Simulation summary

SrMgGe [Pnma, no. 62], Sb at the Ge position, on 1 of 8 sublattice sites | r2SCAN | substitution energy -0.5 eV
(110)-oriented Ga2SiSe surface [I-42d, no. 122], film 6.0 angstroms in thickness | HSE06 | VBM depth below vacuum 5.4 eV
(101)-oriented Nb5Ir4Rh surface [P4/mmm, no. 123], film 5.6 angstroms in thickness | optB88-vdW (remark: doubtful: it includes the strain energy of another functional's geometry) | surface energy σ 3.0 J m⁻²
MgSn5Te6 [C2/m, no. 12] | PET-OMAD-S (machine-learned potential) (remark: without LO-TO splitting) | highest-frequency Γ mode without LO–TO splitting 173 cm⁻¹
(110)-oriented Ni7Cu3 surface [C2/m, no. 12], film 10.1 angstroms in thickness | HSEsol (remark: doubtful) | work function φ 4.3 eV
Ti3InO [Cmcm, no. 63] | PBEsol | volume per atom 15 Å3/atom
(10-10)-oriented Y2Ni3Cu surface [P63/mmc, no. 194], film 8.8 angstroms in thickness | N12 | work function φ 2.8 eV
Pt3Cu2Al3 [P4mm, no. 99] | r2SCAN+rVV10 | density of electronic states g(E) within roughly 0.4 eV on either side of the Fermi level 0.341 states/eV per atom